[DFT (r2SCAN)] Zr₂AsS (R3m): bulk modulus = 129 GPa
[DFT (PBEsol)] Zr₄SrTe₈ (C2/m): bulk modulus = 27 GPa
[r2SCAN+rVV10] Zn₂Sr₃P₄ (C2/m): bulk modulus = 61 GPa
[DFT (r2SCAN)] Ag₂Ca₃Li₅ (P4/mbm): bulk modulus = 24 GPa
[r2SCAN+U] tetragonal Cu₃YBa₂O₆: bulk modulus = 107 GPa [measured: bulk modulus 125 GPa (tetragonal, high-pressure X-ray diffraction)]
[DFT (r2SCAN)] Zn₂Pd₆Y₃ (Im-3m): bulk modulus = 104 GPa
[DFT (r2SCAN)] In₂MgTe₄ (I-4): bulk modulus = 25 GPa
[DFT (r2SCAN)] VPrO₄ (I4₁/a): bulk modulus = 143 GPa
[r2SCAN+rVV10] Cd₂GeS₄ (I-42m): bulk modulus = 36 GPa
[DFT (r2SCAN)] OsCaSi₂ (P2₁/m): bulk modulus = 123 GPa
[r2SCAN+rVV10] Ga₃Se (R-3m): bulk modulus = 59 GPa
[r2SCAN+rVV10] GaCdSbTe (R3m): bulk modulus = 48 GPa
[DFT (r2SCAN)] TlRh₃Ba₃ (Cmcm): bulk modulus = 48 GPa
[DFT (r2SCAN)] Nb₂Ta₂Ti (C2/m): bulk modulus = 171 GPa
[DFT (r2SCAN)] AlCoFeTi (F-43m): bulk modulus = 207 GPa
[DFT (r2SCAN)] FeMnY₂O₆ (P2₁/c): bulk modulus = 185 GPa
[DFT (r2SCAN)] Sr₂F₅ (R3m): bulk modulus = 64 GPa
[r2SCAN+rVV10] Mg2SiSe4 (Pnma): bulk modulus = 51 GPa
[DFT (r2SCAN)] CuMg2InSe4 (I-4): bulk modulus = 55 GPa
[r2SCAN+rVV10] Ti₄K₂O₉ (C2/m): bulk modulus = 83 GPa
[r2SCAN+rVV10] CuAgSe₂ (P2₁/c): bulk modulus = 71 GPa
[DFT (PBEsol)] ZnScY (P4/nmm): bulk modulus = 61 GPa
[DFT (r2SCAN)] SrPdTeO6 (P312): bulk modulus = 105 GPa
[DFT (r2SCAN)] ordered Hf₀.₇₅Zr₀.₂₅O₂ (P1): bulk modulus = 218 GPa